DFT results

[DD-r2SCAN] bixbyite indium(III) oxide in Ia-3, #206, N_{i} center, net spin 2 μB at charge +1 and 1 μB at charge 0 (remark: such barriers missed their lab check, and real ones can be far lower): electron capture barrier Eb (classical, CCD, initial charge state q = +1) = 0.06 eV
[DD-r2SCAN] zinc-blende indium(III) phosphide, Mo_{In} center, net spin 2 μB at charge +1 and 1 μB at charge 0 (remark: such barriers missed their lab check, and real ones can be far lower): electron capture barrier Eb (classical, CCD, initial charge state q = +1) = 0.14 eV, electron capture barrier from Marcus theory (initial charge state +1) = 0.15 eV
[DFT-r2SCAN] zinc-blende GaAs in F-43m, Be on Ga's site next to a vacancy of Ga, net spin 0 μB at charge 0 and 1 μB at charge -1, in a metastable form at charge -1 (remark: the same atoms are lower as another defect; the spin is unsure; may be a broken-symmetry spin state; from an extrapolated curve; such barriers missed their lab check, and real ones can be far lower): electron capture barrier Eb (classical, CCD, initial charge state q = 0) = 2.05 eV, electron capture barrier from Marcus theory (initial charge state 0) = 0.71 eV, height of the crossing point above the initial-state minimum in the configuration coordinate diagram, hole capture at q = -1 = 0.01 eV, Marcus barrier for valence-band hole capture by the -1 charge state = 0.01 eV
[DFT-r2SCAN] wurtzite AlN in P63mc, Ca on Al's site next to interstitial H, net spin 1 μB at charge +1 and 0 μB at charge 0 (remark: such barriers missed their lab check, and real ones can be far lower): height of the crossing point above the initial-state minimum in the configuration coordinate diagram, hole capture at q = 0 = 0.10 eV
[DFT-r2SCAN] rhombohedral LAO in R-3c, #167, N_{O} center, net spin 0 μB at charge +3 and 1 μB at charge +2, in a metastable form at charge +2 (remark: it has rearranged away from the named sites; one charge is never the lowest (negative U); one vibration describes it poorly; from an extrapolated curve; such barriers missed their lab check, and real ones can be far lower): electron capture barrier Eb (classical, CCD, initial charge state q = +3) = 0.01 eV
[DFT-r2SCAN] C-type yttria, Ge_{Y} center, on the Y site with 6 O neighbours at a mean 2.28 Å, net spin 0 μB at charge +1 and 1 μB at charge 0 (remark: one charge is never the lowest (negative U); the carrier changes its orbital on the way; one vibration describes it poorly; the host also self-traps holes; such barriers missed their lab check, and real ones can be far lower): height of the crossing point above the initial-state minimum in the configuration coordinate diagram, hole capture at q = 0 = 0.54 eV
[HISS] wurtzite zinc(II) oxide in P6_3mc, #186, (N_{O}–V_{Zn}) defect complex, net spin 2 μB at charge +1 and 1 μB at charge 0, in a metastable form at charge +1 (remark: one charge is never the lowest (negative U); such barriers missed their lab check, and real ones can be far lower): height of the crossing point above the initial-state minimum in the configuration coordinate diagram, hole capture at q = 0 = 0.22 eV
[DD-r2SCAN] beta-gallium(III) oxide, (Li_{Ga}–H_{i}) defect complex, on the Ga site with 4 O neighbours at a mean 1.84 Å, net spin 1 μB at charge 0 and 0 μB at charge -1 (remark: such barriers missed their lab check, and real ones can be far lower): electron capture barrier Eb (classical, CCD, initial charge state q = 0) = 0.61 eV, electron capture barrier from Marcus theory (initial charge state 0) = 0.75 eV